Calculated properties

HSE06 gives W substituting for La in MgLa2GeO6 (space group R-3) (1 in 6) a computed gap between the highest occupied and lowest unoccupied levels of 2.876 eV, a net μ_spin per cell of 3 Bohr magnetons and a maximum atom-resolved spin moment of 2.275 Bohr magnetons. HSE06 gives Sn5Ge3Si4 (space group P1) a computed gap between the highest occupied and lowest unoccupied levels of 0.186 eV. HSE06 gives an arsenic-for-tin substitution (site 5 of 6) in Sn3Ge3Si (space group Cm, monoclinic) (1/18 substitution) a computed gap between the highest occupied and lowest unoccupied levels of 0.000 eV. HSE06 predicts that a carbon-for-nitrogen substitution (site 1 of 4) in Sc6AlN7 (space group R-3m, rhombohedral) (14.3% C doping) has a computed gap between the highest occupied and lowest unoccupied levels of 0.000 eV. vdW-DF3-opt2 predicts that ordered Ta0.5Nb0.5P (space group Pc, monoclinic) has a computed gap between the highest occupied and lowest unoccupied levels of 0.000 eV. HSE06 gives a lithium-for-silicon substitution (site 2 of 3) in HP2-SiS2 (1/12 substitution) a computed gap between the highest occupied and lowest unoccupied levels of 1.569 eV, a net μ_spin per cell of 1 Bohr magnetons and a maximum atom-resolved spin moment of 0.307 Bohr magnetons. HSE06 predicts that a neutral molybdenum monovacancy (site 1 of 2) in a sheet of MoReS4 (36-atom supercell) (remark: doubtful: a missing or small moment may come from starting with too little spin, or none) has a computed gap between the highest occupied and lowest unoccupied levels of 0.000 eV. PBEsol predicts that a rhenium-for-iron substitution (8-fold site) in Fe3Al2Si3 (space group P-1, triclinic) (1/18 substitution) has a computed gap between the highest occupied and lowest unoccupied levels of 0.000 eV. SG4 gives a neutral Te interstitial in Cd5Zn3Se6Te2 (space group R3m) (48-atom cell) a computed gap between the highest occupied and lowest unoccupied levels of 0.022 eV. DD-RSH-CAM gives a neutral sodium monovacancy in RbNaMg2P2 (space group P4mm, tetragonal) (24-atom supercell) a computed gap between the highest occupied and lowest unoccupied levels of 0.000 eV and a maximum atom-resolved spin moment of 0.097 Bohr magnetons. vdW-DF-C09 predicts that neutral hydrogen in an interstitial position in SnZnSe2 (space group Pmmn, orthorhombic) (32-atom supercell) has a computed gap between the highest occupied and lowest unoccupied levels of 0.000 eV. HSE06 gives a rhodium-for-aluminum substitution in RuAl2 (space group I4/mmm, tetragonal) (1/18 substitution) a computed gap between the highest occupied and lowest unoccupied levels of 0.000 eV.